At the r2SCAN+U level, BeMnO4Pb (Pnma) shows a formation energy of -2.02 eV per atom.